Simulation summary

Calculations on an In atom (bonded to 5 O; to 6 O without the defect; 2.07 Å from the defect) at an O vacancy (charge 0; the missing O was bonded to 2 In and 2 Zn; nearest metals In at 1.7 Å, Zn at 1.9 Å, In at 2.1 Å, Zn at 2.1 Å and Ga at 3.4 Å) in amorphous InGaZnO4 of low density (5.24 g/cm³) with HSE06 on r²SCAN geometries (remark: such values missed their lab check, which had only other elements; a learned potential made the glass) yield a ¹¹⁵In quadrupolar coupling constant C_Q of -211 MHz.